{"compound": "low-density amorphous InGaZnO4 (5.24 g/cm³)", "system": "nearest metal to an H on metal at an O vacancy holding two H (charge 0)", "method": "r2SCAN ΔSCF", "remark": "not checked against measurements; a learned potential made the glass; most sites include a lasting rearrangement of the glass", "avg. ΔBE(Zn 2p) (6 Zn sites, vs. mean Zn BE of the defect-free film) [eV]": 0.05, "Zn 2p BE shift vs. the defect-free film's Zn mean (lowest of 6 Zn sites) [eV]": -0.29, "Zn 2p chemical shift with respect to the average Zn 2p binding energy in the defect-free film, highest of 6 sites where that atom is zinc [eV]": 0.67, "1-sigma scatter of the Zn 2p core-electron binding energy shift (ΔCEBE) across 6 sites where the atom concerned is zinc [eV]": 0.33}
{"compound": "hydroxylated anatase TiO2(001), with 4.7 terminal OH per nm²", "system": "O atom (in HO2; bonded to O, and to Ti of the surface; accepting an H bond from O) of the adsorbed product of the step OH* + H2O2 → OOH* + H2O, coverage 0.78 per nm²", "method": "HSE06 ΔSCF on r2SCAN+rVV10 geometries", "remark": "the real surface's full reconstruction is left out; the product may have lower forms; less sure, as electrons probably drifted into a level that the hole pulls down", "O 1s core-level binding energy (CLBE, from the surface's pre-adsorption vacuum level, aligned to one measured peak) [eV]": 538.08, "O 1s chemical shift referenced to the substrate's own O 1s line [eV]": 2.33}
{"compound": "H-covered Si(111) (one H on each first-layer Si) after incorporating 5.2 HF units per nm² of surface", "system": "recoil ejection of SiF3 from the surface, kick along the outward normal to the group SiF3 as a whole, which has 1 Si-Si bond to the surface and whose Si lies 1.13 Å below the highest atom, 1.15 nm² cell at 0 K, one trajectory after a recoil of 6.271 eV, the departing fragment being the kicked atoms with any ligands that hung on them, less any that have broken away", "method": "r2SCAN molecular dynamics", "Δz_frag at t = 146.8 fs [Å]": 3.50, "Δz_frag at t = 191.8 fs [Å]": 4.00}
{"compound": "antipolar orthorhombic (Pbca) Hf0.5Zr0.5O2 with Mg on 6.25% of the cation sites and compensating vacancies on 3.12% of the O sites", "system": "clamped to the polar phase's (111) plane at 0% biaxial strain, in its own lowest orientation, one quasi-random Hf15Zr15Mg2O62 cell", "method": "HSE06 on r2SCAN+rVV10 geometries", "remark": "not checked against measurements", "energy referenced to the polar Pca21 film [meV per formula unit]": -6.8}
{"compound": "pristine copper (111) substrate", "system": "C atom (in C6H5CoO; bonded to O and Co, and to Cu of the surface) of the adsorbed product of the step CoCp(CO)2 → Co(C5H5)(CO)* + CO*, θ = 1.14 nm⁻²", "method": "PBEsol ΔSCF on r2SCAN+rVV10 geometries", "remark": "not checked against measurements; not fully relaxed in its magnetic state; the product may have lower forms", "vacuum-referenced C 1s binding-energy shift ΔE_b (adsorbate-free work function φ added) from C attached to O and Co in gaseous (η⁵-C₅H₅)Co(CO)₂ [eV]": -2.13}
{"compound": "β-Si3N4(0001) with respective NH2 and NH surface densities of 6.0 and 6.0 nm⁻²", "system": "reaction N-SiH2(NHtBu)* + NH2 → N-SiH(NHtBu)* + NH3 (hydrogen abstraction by a radical; following N-H* + SiH2(NHtBu)2 → N-SiH2(NHtBu)* + tBuNH2; the grafted Si is bonded to one NH of the surface), calculated in a cell of 1.50 square nanometers", "method": "r2SCAN+rVV10", "change in zero-point energy from the adsorbed initial state to the transition state [eV]": -0.03, "zero-point energy correction to the transition-state energy relative to the separated reactants [eV]": 0.04, "ZPE contribution to ΔE_rxn (separated products relative to separated reactants) [eV]": 0.15}
{"compound": "pristine (111) facet of Au", "system": "ordered monolayer of the thiol C11H24OS (R-SH → RS* + ½ H2, R = 11-hydroxyundecyl), 5.49 molecules/nm², 2 per cell", "method": "optB88-vdW on rev-vdW-DF2 geometries", "remark": "not checked against measurements; without the metal adatoms that real thiolates bind; without the herringbone reconstruction", "average reaction energy per adsorbate (uncoated surface and gas as reference, negative = favourable) [eV]": -1.77}
{"compound": "TiI4* → TiI3* + I* on H-precovered, Al-terminated Al3Ti(110) (17.1 H/nm²)", "system": "1.4 nm² of surface per periodic cell", "method": "harmonic transition-state theory on rev-vdW-DF2", "remark": "this method missed its lab check on clean surfaces' barriers; the search may have missed a lower arrangement of the layer; may be too fast, as any rise to the separated fragments isn't counted", "log10(s_r) at 300 °C, with s_r the reactive sticking coefficient without blocking by the layer": 0.0}